When BaSi(PO4)2 in R-3m is calculated with r2SCAN, the E_form is -2.72 eV atom⁻¹. We ran r2SCAN with spin–orbit coupling on NaICl2 in R-3m and found that its spin-orbit-induced spin splitting in the valence band is 0.00 meV, its k-linear spin-splitting coefficient of the valence band is 0.00 eV Å, its conduction band spin-splitting energy is 0.00 meV and its linear spin-splitting coefficient of the conduction band is 0.00 eV Å. We ran r2SCAN on tetragonal sodium gadolinium double tungstate in I-4 and found that its bulk modulus B is 83 GPa. When GdRu2P2 in I4/mmm is calculated with r2SCAN, the mean Bader charge on gadolinium atoms is 1.62 e, the mean Bader charge on ruthenium atoms is -0.29 e and the mean Bader charge on phosphorus atoms is -0.52 e.